Calculated properties

aqueous conversion of [Au(C3H3O4)(H2O)3]²⁺ (square planar, singlet, ligand bound by 1 carboxyl O, protonated at carboxyl O) to [Au(C3H4O4)(OH)(H2O)2]²⁺ (square planar, singlet, ligand bound by 1 carboxyl O, protonated at carboxyl O ×2), balanced by liquid water; ligand, in any protonation state: malonate; r²SCAN-D4/SMD//B3LYP-D4 with no outer waters (remark: not checked against measurements); ΔG⦵ at 25 °C 11.5 kJ/mol
the gas-phase dissociative electron attachment e⁻ + Hf(OMe)4(SMe2) → Hf(OMe)3(SMe2)⁻ (as loosely held pieces) + OCH3; PBE0-D3(BJ)//ωB97X-D3(BJ) (remark: not checked against measurements); thermochemical threshold at 0 K 4.69 eV
O abstraction from HCHO* to give CH2* and O* on Ru(0001) bearing 1.3 PhEt per nm², 1.59 nm² cell, PhEt: ethylbenzene; r²SCAN+rVV10//rev-vdW-DF2 (remark: the same calculation in rev-vdW-DF2 missed its lab check on clean surfaces' barriers; any barrier to entering the layer is left out); transition-state energy referenced to the vapor-phase reactant -0.66 eV
m-HfO2(001) between two Ti3AlC(001) contacts, Hf atom (bonded to 4 O at 1.98 to 2.47 Å, 1 Al at 2.97 Å and 1 Ti at 3.19 Å; 3.4 Å from the defect's centre; 2.6 Å into the monoclinic HfO2(001) from the electrode's outer plane) at F on O's site (2.7 Å into the monoclinic HfO2(001) from the electrode's outer plane) in a stack; LAK ΔSCF on r²SCAN geometries (remark: atoms' shifts narrowly missed their lab check; one small model of the interface; atoms move off their sites; the stack's own moments are left out; a final state screened by an electron from the metal, up to 1 eV under the poorly screened one; the oxide's binding energies are probably too high); Hf 4f XPS binding energy difference (solid vs. Fermi level minus gas-phase HfF4 vs. vacuum level) -9.08 eV
threefold-coordinated Ga atom with one dangling bond and three N neighbours, near the interface between SiO2 and the polar faces of GaN, 0.7 Å into the GaN from interface 1, the Ga face, (0001), of GaN against SiO2, total charge 0, reaction: among the atoms of Ga-H + NH3, a step that breaks Ga-H and N-H and forms Ga-N and H-H; r²SCAN + transition-state theory with a kT/h prefactor (remark: one path at one site in one model; a more direct path may be much lower; not checked against measurements); order of magnitude, log10(k/s⁻¹), of the forward rate with zero-point vibrational energy correction at 125 °C -5.5; order of magnitude, log10(k/s⁻¹), of the forward rate with zero-point vibrational energy correction at 400 °C 2.2; log10 of the ZPE-corrected reverse rate constant in s⁻¹ at 125 °C 8.4; log10 of the ZPE-corrected reverse rate constant in s⁻¹ at 400 °C 10.5
amorphous GaZnO_x (Ga/Zn = 2/1), O atom (neighbours Ga at 1.84 Å (which has 4 O), Ga at 1.91 Å (3 O), Zn at 1.98 Å (4 O); 2.77 Å from the defect) at an O vacancy holding one H (charge 0; as H on metal; the missing O was bonded to 2 Ga and 1 Zn; nearest metals Ga at 1.8 Å, Ga at 1.8 Å, Zn at 2.2 Å, Ga at 3.0 Å and Zn at 3.1 Å); r2SCAN (remark: a learned potential made the glass; this form is never the stable one in HSE06); l = 0 component of the spin population in the atom's PAW augmentation sphere 0.008 electrons; atomic p spin population (PAW sphere) 0.050 electrons
amorphous GaZnO_x (Ga/Zn = 1/2), Zn atom (bonded to 4 O; 4.00 Å from the defect) at an O vacancy holding two H (charge 0; as two H on metals; the missing O was bonded to 2 Ga and 1 Zn; nearest metals Zn at 1.7 Å, Ga at 2.3 Å, Ga at 2.3 Å, Zn at 3.4 Å and Ga at 3.4 Å); LAK on r²SCAN geometries (remark: such values missed their lab check; a learned potential made the glass); ⁶⁷Zn C_Q 31.5 MHz
NiCp(NO) adsorbed on Ni-terminated δ-Ni2Si(100) (axes b < a < c) precovered with 5.7 CH3 per nm², in-plane cell area 1.05 nm²; rev-vdW-DF2 (remark: this method missed its lab check on clean surfaces; the layer rearranges into a higher form than its reference, and a lower one may exist; an adsorbate's ring lies on the surface, and has nearly left its metal; it binds differently on the clean surface); coverage-induced change in adsorption energy from the clean surface (positive if weaker) 1.47 eV
pristine Re(0001), ordered monolayer of the amine C4H11N (R-NH2 → RNH2*, R = butyl), 5.08 molecules per square nanometre, with 1 in the computational cell; rev-vdW-DF2; N_gauche in the tails 0 per cell; mean molecule–substrate bond count 1 per molecule; N_ads–Re_surf bond distance 2.32 Å
cleavage of the Si–Cl bond in the Si(SiH3)3–Cl cluster model of halogen-etched silicon by HF2⁻ in aqueous solution, 1 M etchant, 6 more waters treated explicitly, associative channel; ωB97M-V/SMD//B3LYP-D4 (remark: this method missed its lab check; rough, as its top isn't a saddle); ΔG‡(25 °C, largest rise from reactants or any earlier minimum) 44.8 kJ/mol; log10 of the pseudo-first-order Eyring rate constant per bond in s⁻¹ at 25 °C and 1 mol/L etchant 4.9; log_10 of the second-order transition-state theory rate constant per bond in M⁻¹ s⁻¹ (25 °C, dilute limit) 4.9
gaseous MnO(OH), name: hydroxooxomanganese; binary-encounter-Bethe (BEB) theory on G0W0 levels//ωB97X-D3(BJ) (remark: not checked against measurements; spin-contaminated); maximum total electron ionization cross section σ_max 7.47 Å²; position of the maximum in the electron ionisation cross-section 98 eV
β-Si3N4(0001) with a mixed termination of 6.0 NH2 nm⁻² and 6.0 NH nm⁻², etch step (*N)2(*NH)Ti(NH2) + HF(g) + H2O(g) → (*N)2(*NH)TiF + H2O(g) + NH3(g) (HF replacing NH2, with H2O as the proton's relay; Ti in place of the reacting Si atom), simulation cell of 1.50 nm²; r²SCAN+rVV10 (remark: a proton is already shared or passed in the adsorbed state); barrier ZPE correction (referenced to the adsorbed initial state) -0.18 eV; zero-point energy correction to the co-adsorption energy of the two reactant molecules 0.26 eV
gallium nitride, Li–S defect pair (Li_{Ga}–S_{N}), charge +1, spin 1, about Cs symmetry, nucleus: Ga with 4 N at 1.94 to 1.95 Å, 3.53 Å from the atom with the most spin, mean of 2 alike; PBEsol on HSE06 geometries (remark: the sign means little, as η is near 1); e²qQ/h for ⁶⁹Ga 1.86 MHz
Ta(NMe2)5 adsorbed on fluorinated β-Ga2O3(010), with 2.9 terminal F and 8.7 bridging F per nm², coverage 0.73 × 10¹⁴ cm⁻², molecular state; RPBE-D3//r²SCAN+rVV10 (remark: not checked against measurements; partly dissociated, with a bond stretched by over 18%; the surface is metastable, as it has a lower form; a bond of the surface opens); E_ad (negative values indicate attraction to the surface) -2.17 eV
ZnO (P63mc) at a doping level of 1.2×10²¹ cm⁻³ (2.78% substitution of Zn by Ce), neutral dopant superlattice, lattice fixed at the undoped r2SCAN value, C_s site, without SOC; r2SCAN (remark: not checked against measurements; another form is close in energy, and other methods may prefer it); Fermi level relative to the conduction band minimum in the rigid-band model of the undoped host with the same number of electrons 1.216 eV; rigid-band density of states at the Fermi level of the undoped host at the same electron concentration 2e+21 per eV per cm³
amorphous InGaZnO4 generated with a cooling rate of 3 K/ps, O atom (neighbours Ga at 1.88 Å (which has 4 O), Ga at 2.00 Å (5 O), In at 2.18 Å (5 O), In at 2.28 Å (5 O); 2.24 Å from the defect) at an O vacancy (charge 0; the missing O was bonded to 3 In; nearest metals In at 1.7 Å, In at 2.1 Å, In at 2.4 Å, Ga at 2.9 Å and Ga at 3.5 Å), 1 eV line broadening, absolute energy scale set by the measured peak of ZnO; LAK with a full core hole on r²SCAN geometries (remark: not checked against measurements; a learned potential made the glass); O K-edge absorption cross section at the 1st of 4 peaks 1.06 Mb; X-ray absorption cross-section σ at the 2nd of 4 O K-edge peaks 0.84 Mb; O K-edge NEXAFS cross section at the 3rd of 4 maxima 0.87 Mb; cross section at the 4th of 4 maxima in the O K-edge XANES 0.43 Mb
SiO2(101) (α-cristobalite, 4.9 single silanols/nm²), band of the antisymmetric C-H stretch of CH3 bonded to N (the lower in wavenumber of 2 such; 3 modes per cell) at the reacting site after the step O-SiMe3* + Sn(NMe2)4 → O-Sn(NMe2)3* + SiMe3(NMe2) (earlier: SiMe3(NMe2) binds at O-H and loses NMe2 as HNMe2), in-plane cell area of 1.6 nm²; rev-vdW-DF2 (remark: the product may have lower forms); average length of the stretching bonds 1.106 Å
polar orthorhombic HfO2 (No. 29) with Y on 12.5% of cation sites, filling adjacent cation planes perpendicular to the b axis one after another, and compensating vacancies on 3.12% of O sites, homogeneous switching, Pca2_1 → Pbcm → Pca2_1 with O crossing the cation planes, stress-free Hf28Y4O62 cell; PBEsol (remark: the same calculation in r2SCAN+rVV10 missed its lab check; real films switch at far lower fields); E_c (intrinsic, max. path slope, forward) 17.5 MV/cm; ideal coercive field from the steepest point of the switching energy profile, backward 19.7 MV/cm
amorphous InZnO_x (In/Zn = 2/1), In atom (bonded to 5 O; to 6 O without the defect; 2.61 Å from the defect) at an O vacancy (charge +2; the missing O was bonded to 3 In and 1 Zn; nearest metals In at 2.3 Å, In at 2.3 Å, In at 2.6 Å, Zn at 2.7 Å and In at 3.3 Å); r2SCAN (remark: such values missed their lab check, which had only other elements; a learned potential made the glass; includes a lasting rearrangement of the glass); nuclear quadrupole interaction constant C_Q(¹¹⁵In) 290 MHz; quadrupolar asymmetry 0.51
silicon, Ga–S defect pair (Ga_{Si}–S_{Si}), lowest formation energy configuration for each q; HSE06; lowest eigenvalue of the elastic dipole tensor in charge state 0 (positive for lattice expansion) -1.0 eV; middle principal value of the elastic dipole tensor P_ij at q = 0 (positive = expands the crystal) 2.3 eV; highest principal component of the elastic dipole tensor, P_max (charge state 0, positive for expansion of the host) 2.3 eV
dissociation of adsorbed Mo((CH3)3CN)2(N(CH3)2)2 into Mo((CH3)3CN)(N(CH3)2)2 and (CH3)3CN, both adsorbed, on molybdenum (110) precovered by 14.3 Zn atoms per square nanometre, in-plane cell area 1.75 nm²; harmonic transition-state theory on rev-vdW-DF2 (remark: this method missed its lab check on clean surfaces' barriers; may be too fast, as any rise to the separated fragments isn't counted); log10 of the forward rate coefficient in s⁻¹ at 200 °C -10.5; log10 of the forward rate coefficient in s⁻¹ at 300 °C -6.7; log10 of the forward rate coefficient in s⁻¹ at 400 °C -4.0; log10 of the reactive sticking coefficient at 300 °C -19.3
CH3CH2CH on aluminum-terminated D0₂₃-structured ZrAl3(110); rev-vdW-DF2; net QTAIM charge on the adsorbate -1.39 e; adsorption-induced work function change at a coverage of one adsorbate per 1.47 nm² 0.05 eV; highest-frequency harmonic mode of the adsorbate 2993 cm⁻¹
CH3CH2CH2CH3 adsorbed on the Rh (100) facet; rev-vdW-DF2; change in zero-point vibrational energy (ZPVE) upon adsorption -0.06 eV; net QTAIM charge on the adsorbate -0.01 e; adsorption-induced work function change at a coverage of one adsorbate per 1.16 nm² -0.50 eV; highest-frequency harmonic mode of the adsorbate 2999 cm⁻¹
K interstitial in a-Y2Si2O7, charge state q = +1, electron chemical potential at midgap, average over the cells' most stable sites; r²SCAN+rVV10 on r²SCAN geometries (remark: not checked against measurements; a learned potential made the glass; the glass settled further in some cells); formation energy in the K-rich limit (bulk K reference) -2.30 eV; E_sol vs. isolated K atom -3.22 eV
breaking of the Si-H bond of SiH3-H by HF2⁻ ions accompanied by NH4⁺ in aqueous solution, with 3 extra water molecules treated explicitly, 1 mol L⁻¹ preassembled etchant, via an associative pathway; r²SCAN-D4/SMD//B3LYP-D4 (remark: this method missed its lab check; the change with temperature is unreliable); base-10 logarithm of the per-bond Eyring rate in s⁻¹ at 80 °C and a pre-associated etchant concentration of 1 mol L⁻¹ 1.8
amorphous multicomponent oxide with In, Ga and Zn cations in a mole ratio of 3:2:1, Ga atom (neighbours O at 1.83, 1.91, 1.94 and 2.23 Å; H at 1.63 Å; nearest metal In at 2.84 Å; 1.63 Å from the defect) at an O vacancy holding one H (charge -1; as H on metal; the missing O was bonded to 2 In, 1 Ga and 1 Zn; nearest metals Ga at 1.9 Å, Zn at 2.1 Å, In at 2.2 Å, In at 2.4 Å and In at 3.6 Å); LAK on r²SCAN geometries (remark: such values missed their lab check; a learned potential made the glass; it may ionize in a larger cell; metals trap two of the electrons, and in HSE06 such forms are almost never as stable as charge +1); C_Q(⁷¹Ga) -24.4 MHz; quadrupolar asymmetry 0.61
Si (Fd-3m) with Be on 1.56% of the Si sites (7.7×10²⁰ cm⁻³), periodic array of neutral dopants, at the undoped r2SCAN lattice, no spin-orbit coupling; r2SCAN (remark: not checked against measurements); energy shift upon doping of the lowest component of the split valence band maximum -0.673 eV; share of the valence-band-edge spectral weight in the lowest split level 8 %; dopant-induced energy shift of the second-lowest-lying state split from the valence-band edge 0.212 eV; VBM spectral weight (second split component from the bottom) 91 %
bare alpha-Al2O3 (1-102), C atom (bonded to 2 H, O and C) of intact adsorbed EtOH, adsorbed at a surface density of 0.82 × 10¹⁴ per cm²; PBEsol ΔSCF on r²SCAN+rVV10 geometries (remark: not checked against measurements); core-level C 1s binding-energy shift relative to C bonded to 2 H, O and C in gaseous EtOH -0.04 eV
amorphous In-Ga oxide (In:Ga = 1:1), In atom (bonded to 6 O; to 5 O without the defect; 3.65 Å from the defect) at an O vacancy with one H 2.1 Å away (charge -1; as H on metal; the missing O was bonded to 3 Ga; the metals nearest to the vacant site are Ga at 1.7 Å, In at 1.7 Å, Ga at 2.7 Å, Ga at 3.3 Å and Ga at 3.4 Å); LAK on r²SCAN geometries (remark: such values missed their lab check, which had only other elements; a learned potential made the glass; metals trap two of the electrons, and in HSE06 such forms are almost never as stable as charge +1; includes a lasting rearrangement of the glass); nuclear quadrupole interaction constant C_Q(¹¹⁵In) 154 MHz
bulk MnCl2 (space group R-3m), etch reaction MnCl2(s) + HCOOH(g) → MnCl(HCOO)(g) + HCl(g); HSE06-D3(BJ)//r²SCAN+rVV10 (remark: only r2SCAN+rVV10 has a lab check's verdict); overall reaction energy per atom removed 2.65 eV
SnF4(s) (space group I4/mmm), etch reaction SnF4(s) + Hdmae(g) → SnF3(dmae)(g) + HF(g) (dmae = 2-dimethylaminoethoxide); HSE06-D3(BJ)//r²SCAN+rVV10 (remark: only r2SCAN+rVV10 has a lab check's verdict); overall reaction energy per atom removed 0.95 eV
gaseous Cr(CO)4(NH3), name: amminetetracarbonylchromium; PBE0-D3(BJ)//ωB97X-D3(BJ) (remark: not checked against measurements; the double hybrid and the other functionals disagree); IP_vert 7.36 eV